First-principles data

an individual In adatom at the Pt(111) B-step with triangular microfacets was studied in DFT-PBEsol, where its dNN(Pt) at the step foot equals 2.71 Å, its AIM atomic charge at the step's foot equals 0.71 e and its magnitude of the Hirshfeld spin moment at the step's foot equals 0.00 μ_B.